DFT results

HSE06 predicts that a slab model of the (0001) surface of V-Mo compound V4Mo (approximately 9 Å thick, {111} in cubic notation, with niobium replacing the outermost vanadium) has a calculated band gap of 0.00 eV. HSEsol gives hexagonal iron germanide (Fe5Ge3) (space group P63/mcm) a D(E) averaged from about 0.4 eV below to about 0.4 eV above EF of 0.377 states/eV per atom, a spin polarization near EF of -31.90 % and a maximum local spin moment of 3.153 μ_B. Measurements on Fe5Ge3 (B8_2, P63/mmc) find an ordered moment of 1.3 μB (for Fe, 0 K, 2a site).